Measurements on CuCl (F-43m) find an electron mass of 0.4 m_e (cubic (Td), single crystal). At the r2SCAN meta-GGA level, zinc-blende CuCl [F-43m] shows an average electron effective mass of 0.27 mₑ. At the PBE+D3 level, hexagonal GeSi₄C₇ [P-6] (remark: doubtful: the gap is so narrow that the bands may be inverted) shows a hole effective mass mh* harmonically averaged over directions of 0.116 mₑ.